DFT results

Formula & Space group & Theory & Result \\
\hline
Mg3Ge6P8 & P4332 & r²SCAN & shear modulus G 32.0 GPa; elastic modulus 79.7 GPa; negative ratio of transverse to axial strain 0.24; calculated density 3.32 g/cm3; bulk modulus (K) 51.8 GPa; universal elastic anisotropy index 0.27 \\
Mg$_{2}$PdAu$_{8}$ & C2/m, #12 & r²SCAN & minimum magnesium–gold bond distance d$_{min}$ 2.80 Å; minimum palladium–gold bond distance d$_{min}$ 2.84 Å; shortest Au–Au distance 2.85 Å \\
C$_{14}$H$_{14}$O$_{4}$ & P$\bar{1}$, #2 & r²SCAN & non-SOC r2SCAN band gap 2.74 eV \\
Ba$_{4}$RhAuZn$_{2}$ & P$\bar{6}$m2, #187 & r²SCAN+rVV10 & ratio of absorption cross-section to particle volume for a small sphere suspended in water at wavelengths of 400 to 700 nm 32 μm²/μm³; ratio of absorption cross-section to particle volume for a small sphere suspended in water at wavelengths of 700 to 1350 nm 8.5 μm²/μm³ \\
Fe$_{2}$Ni$_{9}$Zn & P4/mmm, #123 & r²SCAN & Fe 3d electron count per atom (filled states) 6.6; mean energy of the filled iron 3d states measured from the Fermi level -3.65 eV; Ni 3d electron count per atom (filled states) 8.8; mean energy of the filled nickel 3d states measured from the Fermi level -2.25 eV; Zn 3d electron count per atom (filled states) 10; mean energy of the filled zinc 3d states measured from the Fermi level -7.32 eV \\
Rb2CeU2Se6 & C2/m & r²SCAN+rVV10 shifted to the HSE06 gap & calculated E$_{onset}$ − E$_{g}$ 0.01 eV; energy at which direct absorption first reaches 10 per micrometre 0.86 eV; α$_{direct}$ at λ = 589 nm 9.5 per μm; ideal solar cell efficiency η (thickness L = 0.5 μm, direct absorption) 25.5 % \\
BaLaBi & I4/mmm, #139 & r²SCAN+rVV10 & saturation magnetisation μ_0M_s 0.082 T; electron spin polarisation at ε$_{F}$ 45 % \\
dicesium plutonyl tetrachloride & C2/m, #12 & r²SCAN+U & saturation magnetisation μ_0M_s 0.086 T \\
CaMgAl$_{3}$ & I$\bar{4}$m2, #119 & r²SCAN & imaginary part of the dielectric constant due to interband transitions at 0.5 eV 17; imaginary part of the dielectric constant due to interband transitions at 0.75 eV 20; imaginary part of the dielectric constant due to interband transitions at 1 eV 30; imaginary part of the dielectric constant due to interband transitions at 1.25 eV 18; imaginary part of the dielectric constant due to interband transitions at 1.5 eV 31; imaginary part of the dielectric constant due to interband transitions at 2 eV 33 \\
La$_{3}$IrPd & P$\bar{1}$, #2 & r²SCAN & minimum lanthanum–iridium bond distance d$_{min}$ 2.75 Å; shortest Pd–Pd distance 2.88 Å \\
Ca$_{3}$InN$_{3}$ & P2$_{1}$/c, #14 & r²SCAN & enthalpy of formation -0.76 eV atom⁻¹ \\
Ru$_{2}$Rh$_{9}$Pt & P4/mmm, #123 & r²SCAN & average Bader volume per Ru atom 13.4 Å^3; average Bader volume per Rh atom 13.7 Å^3; average Bader volume per Pt atom 15.9 Å^3 \\